DFT results

CuBSeS (Cc, no. 9), sulfur on the boron site (S_B) by DFT-HSE06 => transition level above valence band (-2/-3) 2.06 eV, transition level below conduction band (-2/-3) 0.32 eV
sodium samarium bromide Na₃SmBr₆ (R-3, no. 148), sodium self-interstitial (Naᵢ) by r²SCAN+rVV10 with HSE06 band edges (remark: further charges may be stable; 4f levels left out) => transition level above valence band (+1/0) 4.45 eV, transition level below conduction band (+1/0) 1.14 eV
CaAl₂SiO₆ (Cc, no. 9), titanium-for-aluminum substitution (Ti_Al), site at 0.3 0.4 0.97, multiplicity 4, Wyckoff letter a by DD-RSH-CAM => transition level above valence band (+1/0) 5.69 eV, transition level below conduction band (+1/0) 3.02 eV
La4SiO8 (Pnma), P on Si's site by r²SCAN with HSE06 band edges => transition level above valence band (+1/-1) 4.31 eV, transition level below conduction band (+1/-1) 1.39 eV